Computed values

- a-InGaZnO4 at a low density of 5.53 g/cm³, O atom (bonded to 1 In, 1 Ga and 1 Zn at 1.86 to 2.11 Å), melt-quench model no. 7, without defects: r2SCAN with semicore states (remark: such values missed their lab check; a learned potential made the glass) quadrupole coupling C_Q of ¹⁷O 4.40 MHz